Calculated properties

With WC, we obtain for Al3AsSb2 in P3m1, No. 156 (under uniaxial strain of +3% in the [0001] direction, other dimensions fixed) (remark: doubtful: the gap is so narrow that the bands may be inverted) a hole mass (harmonic mean over directions) of 0.158 m_e.
With optB86b-vdW, we obtain for Ti2NbCN2 in I4/mmm a density of states within about 0.2 eV of the Fermi level of 0.358 states/eV per atom.